crystal, symmetry, system, lab value, theory, remark, CBM effective mass [mₑ]
wurtzite BN, -, -, -, mBJ, -, 0.44
ordered In0.5Al0.5N, "R3m, #160", (0001) plane strained biaxially by +1.5%, -, r2SCAN+rVV10, -, 0.15
zinc-blende GaP, F-43m, -, "electron mass = 0.25 m_e (n-type, cyclotron mass, B along [100], pulsed-field cyclotron resonance)", DFT-PBEsol, -, 0.30
BeWO4, F-43m, -, -, DFT-PBEsol, -, 2.92
antifluorite K2Te, -, -1% axial strain in the [001] direction, -, DFT (r2SCAN), -, 0.32
AlGaInN3, "P3m1, #156", -, -, LAK, -, 0.18
3C-SiC, -, +0.8% axial strain in the [110] direction, "unstrained SiC (3C, F-43m): electron mass = 0.32 m_e (conductivity)", DFT (LDA), "doubtful: differences from other cells or methods may come from unequal k-meshes, smearings or other settings", 0.30
cubic BAs, -, (001) plane strained biaxially by +3%, -, DFT-PBEsol, -, 0.30
wurtzite BP, "P6_3mc, #186", (11-20) plane strained biaxially by +2.4%, "unstrained BP (zincblende, F-43m): electron mass = 0.67 m_e (300 K)", PBE+rVV10L, doubtful, 0.36
CaMg2Sb2, P-3m1, -1.5% biaxial strain in the (0001) plane, -, WC, -, 0.30
orthorhombic BaI2, -, -, -, DFT-PBEsol, -, 0.56
SrS, "Fm-3m, #225", lattice fixed to that of BaS, -, DFT-PBEsol, -, 0.46
CsAu3Se2, P-3m1, -, -, SCAN, -, 0.33
SrGaGeH, P3m1, -, -, DFT-PBEsol, doubtful, 0.25
stishovite (SiO2), "P4_2/mnm, #136", -1.2% axial strain in the [110] direction, "SiO2 (amorphous): electron mass = 0.5 m_e (film, tunnelling effective mass, thermally grown thin oxide, Fowler-Nordheim tunnelling)", DFT-PBEsol, -, 0.44
AlInScN3, "P3m1, #156", -, -, DFT (r2SCAN), -, 0.58